Calculated properties

Q: What does PBEsol give for an ordered alloy with sulfur at a site fraction x = 1/16 on the germanium sublattice of Ge (space group Fd-3m) (neutral Ge15S supercell, space group F-43m, (111)[11-2] shear, all other stress components relaxed)?
A: The true shear stress τ at γ = 21% is 3.01 GPa, the true shear stress τ at γ = 24.5% is 3.17 GPa, the true shear stress τ at γ = 26.2% is 3.20 GPa and the true shear stress τ at γ = 28% is 3.22 GPa.